r2SCAN gives NaBiF6 (space group R-3) a calculated minimum direct band gap with spin-orbit coupling of 3.96 eV.